Computed values

wurtzite Al0.75Sc0.25N with Zr on 6.25% of the cation sites and compensating vacancies on 2.08% of the cation sites, (0001) film at +3% biaxial strain, one quasi-random Al32Sc12Zr3N48 cell by DFT-r2SCAN (remark: the same calculation in r2SCAN+rVV10 missed its lab check; linear only in small fields; functionals disagree widely) => electromechanical coupling kt² 37.6 %
reactant complex of the gas-phase reaction Hf(CH3O)3Cp + SiF(OH)(OSiH3)2 → Hf(OSiF(OSiH3)2)(CH3O)2Cp + CH3OH, singlet; second reactant: a molecular model of a silanol beside a fluoride; surface modeled: silica by ωB97M-V//ωB97X-D3(BJ) (remark: not checked against measurements) => enthalpy at 298 K relative to the separated reactants -64.6 kJ/mol